Calculations on CaBrCl (space group Pmn2_1) with DFT (r2SCAN) yield a formation energy of -2.5 eV per atom.